Simulation summary

1. Sn3Te2I2 [C2/m]: DFT-r2SCAN m_e* 0.23 m₀